Calculated properties

When a W atom (in F5W; bonded to 5 F, and to O of the surface) of the adsorbed product of the step O-H* + WF6 → O-WF5* + HF on a-Al₂O₃ (7.2 OH/nm²) (at a coverage of 0.90/nm²) is calculated with r2SCAN ΔSCF on r2SCAN+rVV10 geometries (remark: not checked against measurements; one small patch, and a learned potential made the glass; the surface is metastable, as it has a lower form; the product may have lower forms; less sure, as electrons probably drifted into a level that the hole pulls down; less sure for a transition metal in a compound), the core-level W 4f7/2 binding-energy shift (relative to W bonded to 6 F in gaseous WF6) is -3.14 eV and the final-state (screening) part of the W 4f7/2 shift (relative to W bonded to 6 F in gaseous WF6) is -1.29 eV.

We ran PBEsol ΔSCF on r2SCAN+rVV10 geometries on a W atom (bonded to 4 N, and to Ru of the surface) of intact adsorbed W(NtBu)2(NMe2)2 on clean Ru(0001) (at a coverage of 0.63/nm²) (remark: not checked against measurements; partly dissociated, with a bond stretched by over 18%; at best metastable, as a reacted form is lower; less sure for a transition metal in a compound) and found that its core-level W 4f7/2 binding-energy shift (relative to W bonded to 4 N in gaseous W(NtBu)2(NMe2)2, after adding the adsorbate-free surface's work function) is -0.53 eV.